First-principles data

- Ag5F3Br2 (C2/m): r2SCAN shear modulus (Hill average) 4.34 GPa, Young's modulus (Hill average) 12.63 GPa, Poisson's ratio (Hill average) 0.456, longitudinal speed of sound in a polycrystal 2.802 km/s, transverse speed of sound in a polycrystal 0.795 km/s
- Cu3Ag2(101) surface (P4/nmm), 11.3 Å thick film: PBEsol density of states within about 0.2 eV of the Fermi level 0.284 states/eV per atom
- RuK2F2Cl4 (C2/m), Cs atom occupying a K lattice site, 1/8 substitution: PBEsol lattice constant a 11.22 Å, lattice constant b 6.975 Å, lattice constant c 6.920 Å, mean distance from the doped site to its nearest neighbour 2.949 Å, change in volume per atom 3.214 %
- TaCu2Zn3 (P4/mmm): LDA density of states within about 0.4 eV of the Fermi level 0.348 states/eV per atom
- MgCa5S6 (C2/m): r2SCAN+D3(BJ) hole mass (harmonic mean over directions) 0.531 m_e
- PdIr20Hf14Sc14 (R3): r2SCAN density of states within about 0.4 eV of the Fermi level 0.335 states/eV per atom
- Ag2V3(110) surface (I4/mmm), 4.2 Å thick film: BEEF-vdW (remark: doubtful: it includes the strain energy of another functional's geometry) surface energy 1.6 J/m²
- CdFrP (P4/nmm): r2SCAN volume 32 Å³ per atom
- Sc8Si (I4/mmm): r2SCAN density of states within about 0.4 eV of the Fermi level 1.506 states/eV per atom
- VTiZrHfTe8 (Cm): PBEsol+DMFT largest lasting moment of a d shell in the paramagnet 1.852 μB, largest instantaneous moment of a d shell 2.444 μB, mass enhancement of the quasiparticles 2.666
- Sn2HfSe6 (P-3m1), neutral Se monovacancy (site 3 of 3), vs. pure elements, 36 atoms/cell: r2SCAN+D3(BJ) formation energy 1.6 eV
- Co2FeAl (I4/mmm): HSE06 volume 11 Å³ per atom
- alpha-cristobalite GeO2, neutral Ge monovacancy, supercell of 24 atoms: DD-r2SCANH calculated widest gap near the Fermi level 4.236 eV, calculated gap between filled and empty levels 4.236 eV, net spin moment of the cell 4 μB, largest spin moment on one atom 0.927 μB; vs experiment: undoped GeO2 (rutile, P42/mnm): band gap 4.68 eV
- InAl2NP2 (I-4m2), neutral N vacancy, 30-atom cell: PBEsol (remark: doubtful) net spin moment of the cell 0.237 μB, largest spin moment on one atom 0.012 μB
- NbCuSn (Pnma), (010) surface, 7.8 Å film: r2SCAN surface energy 1.7 J/m²
- Mg2HfGa5 (C2/m), Si substituting for Ga (next to 8 Ga and 4 Hf), 1 in 20: r2SCAN lattice constant a 5.643 Å, lattice constant b 5.639 Å, lattice constant c 9.110 Å, mean distance from the doped site to its 12 nearest neighbours 2.890 Å, change in volume per atom -0.456 %
- V8Pd (I4/mmm): vdW-DF2 density of states within about 0.4 eV of the Fermi level 1.172 states/eV per atom
- IrTa (P4/mmm), neutral interstitial H, supercell of 32 atoms: r2SCAN density of states within about 0.4 eV of the Fermi level 0.671 states/eV per atom
- Bi2S3O12 (C2/c), Nb atom occupying a S lattice site (site 1 of 2), 1/6 substitution: r2SCAN+D3(BJ)-ATM (remark: doubtful: the cell isn't fully relaxed) substitution energy -1.3 eV
- Y2HfRh2 (P4/mbm), neutral Rh vacancy, 30-atom cell, from the pure elements: PBEsol formation energy 2.3 eV
- KAs4O6Br (P6/mmm), neutral Br interstitial, supercell of 36 atoms: mTASK net spin moment of the cell 1 μB, largest spin moment on one atom 0.391 μB
- SnGa2In9 (Pmmm), neutral Ga monovacancy, supercell of 24 atoms: PBEsol density of states within about 0.4 eV of the Fermi level 0.448 states/eV per atom
- SnCuAgTe3(010) surface (P21/m), 8.6 Å thick film: PBEsol mean distance to the nearest neighbour 2.646 Å, distance between the film's outermost nuclei 7.517 Å, shortest distance between two atoms 2.477 Å
- Pd, Re at a substitutional site, 1/27 substitution: PBEsol substitution energy -0.2 eV